{"compound": "largely disordered BeW gate on HfO2", "method": "DFT-r2SCAN", "remark": "a learned potential made the glass", "vacuum work function of the electrode cleaved from the insulator [eV]": 4.138, "work of adhesion Wad for rigid separation [J m⁻²]": 2.884}
{"compound": "largely disordered LaW on amorphous Al2O3 with 2 O/nm² between them", "method": "DFT-r2SCAN", "remark": "a learned potential made the glass", "vacuum work function of the electrode cleaved from the insulator [eV]": 2.628, "work of adhesion Wad for rigid separation [J m⁻²]": 3.590}
{"compound": "largely disordered AlPt gate on HfSiO4, interfacial oxygen 2 nm⁻²", "method": "DFT-r2SCAN", "remark": "a learned potential made the glass", "vacuum work function of the electrode cleaved from the insulator [eV]": 4.803, "work of adhesion Wad for rigid separation [J m⁻²]": 2.325}
{"compound": "largely disordered ScV gate on HfO2, interfacial oxygen 2 nm⁻²", "method": "DFT-r2SCAN", "remark": "a learned potential made the glass", "vacuum work function of the electrode cleaved from the insulator [eV]": 3.181, "work of adhesion Wad for rigid separation [J m⁻²]": 4.507}
{"compound": "crystalline Nb3Al gate on ZrO2", "method": "DFT-r2SCAN", "remark": "a learned potential made the glass", "vacuum work function of the electrode cleaved from the insulator [eV]": 4.227, "work of adhesion Wad for rigid separation [J m⁻²]": 3.131}
{"compound": "crystalline Ta3MoC4 gate on HfSiO4, interfacial oxygen 7 nm⁻²", "method": "DFT-r2SCAN", "remark": "a learned potential made the glass", "vacuum work function of the electrode cleaved from the insulator [eV]": 5.297}
{"compound": "crystalline MoC gate on HfO2, interfacial oxygen 2 nm⁻²", "method": "DFT-r2SCAN", "remark": "a learned potential made the glass", "vacuum work function of the electrode cleaved from the insulator [eV]": 5.117, "work of adhesion Wad for rigid separation [J m⁻²]": 2.703}
{"compound": "crystalline Mo3Hf gate on Al2O3", "method": "DFT-r2SCAN", "remark": "a learned potential made the glass", "vacuum work function of the electrode cleaved from the insulator [eV]": 4.327, "work of adhesion Wad for rigid separation [J m⁻²]": 3.057}
{"compound": "CoTc gate on ZrO2", "method": "DFT-r2SCAN", "remark": "a learned potential made the glass", "vacuum work function of the electrode cleaved from the insulator [eV]": 4.378, "work of adhesion Wad for rigid separation [J m⁻²]": 2.668}
{"compound": "Tc gate on HfO2", "method": "DFT-r2SCAN", "remark": "a learned potential made the glass", "vacuum work function of the electrode cleaved from the insulator [eV]": 4.229, "work of adhesion Wad for rigid separation [J m⁻²]": 2.627}
{"compound": "Ir3Be gate on HfO2", "method": "DFT-r2SCAN", "remark": "a learned potential made the glass", "vacuum work function of the electrode cleaved from the insulator [eV]": 4.570, "work of adhesion Wad for rigid separation [J m⁻²]": 2.740}
{"compound": "crystalline Mo3HfC4 gate on Al2O3, interfacial oxygen 4.5 nm⁻²", "method": "DFT-r2SCAN", "remark": "a learned potential made the glass", "vacuum work function of the electrode cleaved from the insulator [eV]": 5.101}
{"compound": "Bi3Ni gate on HfO2", "method": "DFT-r2SCAN", "remark": "a learned potential made the glass", "vacuum work function of the electrode cleaved from the insulator [eV]": 4.048, "work of adhesion Wad for rigid separation [J m⁻²]": 0.163}
{"compound": "largely disordered CuZr gate on HfO2, interfacial oxygen 7 nm⁻²", "method": "DFT-r2SCAN", "remark": "a learned potential made the glass", "vacuum work function of the electrode cleaved from the insulator [eV]": 4.030}
{"compound": "crystalline PdRu on amorphous HfSiO4", "method": "DFT-r2SCAN", "remark": "a learned potential made the glass", "vacuum work function of the electrode cleaved from the insulator [eV]": 5.055, "work of adhesion Wad for rigid separation [J m⁻²]": 0.843}
{"compound": "crystalline Ti3NbC4 gate on HfO2, interfacial oxygen 2 nm⁻²", "method": "DFT-r2SCAN", "remark": "a learned potential made the glass", "vacuum work function of the electrode cleaved from the insulator [eV]": 4.718, "work of adhesion Wad for rigid separation [J m⁻²]": 3.304}
{"compound": "crystalline W3TaN4 gate on ZrO2, interfacial oxygen 4.5 nm⁻²", "method": "DFT-r2SCAN", "remark": "a learned potential made the glass", "vacuum work function of the electrode cleaved from the insulator [eV]": 6.054}
{"compound": "InTi gate on HfO2", "method": "DFT-r2SCAN", "remark": "a learned potential made the glass", "vacuum work function of the electrode cleaved from the insulator [eV]": 3.670, "work of adhesion Wad for rigid separation [J m⁻²]": 1.809}
{"compound": "crystalline TaTi gate on HfO2", "method": "DFT-r2SCAN", "remark": "a learned potential made the glass", "vacuum work function of the electrode cleaved from the insulator [eV]": 4.336, "work of adhesion Wad for rigid separation [J m⁻²]": 3.733}
{"compound": "Sr3Ni gate on ZrO2", "method": "DFT-r2SCAN", "remark": "a learned potential made the glass", "vacuum work function of the electrode cleaved from the insulator [eV]": 2.654}
{"compound": "crystalline Ag on amorphous HfO2 with 2 O/nm² between them", "method": "DFT-r2SCAN", "remark": "a learned potential made the glass", "vacuum work function of the electrode cleaved from the insulator [eV]": 5.501, "work of adhesion Wad for rigid separation [J m⁻²]": 1.784}
{"compound": "crystalline HfAlN2 gate on HfO2, interfacial oxygen 7 nm⁻²", "method": "DFT-r2SCAN", "remark": "a learned potential made the glass", "vacuum work function of the electrode cleaved from the insulator [eV]": 5.824}
{"compound": "largely disordered AlY on amorphous ZrO2", "method": "DFT-r2SCAN", "remark": "a learned potential made the glass", "vacuum work function of the electrode cleaved from the insulator [eV]": 3.039, "work of adhesion Wad for rigid separation [J m⁻²]": 4.102}
{"compound": "crystalline IrTc gate on ZrO2, interfacial oxygen 7 nm⁻²", "method": "DFT-r2SCAN", "remark": "a learned potential made the glass", "vacuum work function of the electrode cleaved from the insulator [eV]": 6.282, "work of adhesion Wad for rigid separation [J m⁻²]": 2.126}
{"compound": "crystalline TiN on amorphous HfO2 with 4.5 O/nm² between them", "method": "DFT-r2SCAN", "remark": "a learned potential made the glass", "vacuum work function of the electrode cleaved from the insulator [eV]": 6.267}
{"compound": "InTa on amorphous ZrO2", "method": "DFT-r2SCAN", "remark": "a learned potential made the glass", "vacuum work function of the electrode cleaved from the insulator [eV]": 4.193, "work of adhesion Wad for rigid separation [J m⁻²]": 0.785}
{"compound": "crystalline HfNbC2 gate on HfO2, interfacial oxygen 7 nm⁻²", "method": "DFT-r2SCAN", "remark": "a learned potential made the glass", "vacuum work function of the electrode cleaved from the insulator [eV]": 5.266}
{"compound": "crystalline Mo3Pt on amorphous ZrO2 with 4.5 O/nm² between them", "method": "DFT-r2SCAN", "remark": "a learned potential made the glass", "vacuum work function of the electrode cleaved from the insulator [eV]": 5.296, "work of adhesion Wad for rigid separation [J m⁻²]": 2.877}
{"compound": "crystalline HfW gate on ZrO2, interfacial oxygen 2 nm⁻²", "method": "DFT-r2SCAN", "remark": "a learned potential made the glass", "vacuum work function of the electrode cleaved from the insulator [eV]": 4.053, "work of adhesion Wad for rigid separation [J m⁻²]": 4.191}
{"compound": "crystalline Pt3W on amorphous Al2O3 with 2 O/nm² between them", "method": "DFT-r2SCAN", "remark": "a learned potential made the glass", "vacuum work function of the electrode cleaved from the insulator [eV]": 5.816, "work of adhesion Wad for rigid separation [J m⁻²]": 2.265}
{"compound": "NbZr on amorphous ZrO2", "method": "DFT-r2SCAN", "remark": "a learned potential made the glass", "vacuum work function of the electrode cleaved from the insulator [eV]": 3.513, "work of adhesion Wad for rigid separation [J m⁻²]": 4.067}
{"compound": "Ca3W gate on HfO2", "method": "DFT-r2SCAN", "remark": "a learned potential made the glass", "vacuum work function of the electrode cleaved from the insulator [eV]": 2.829}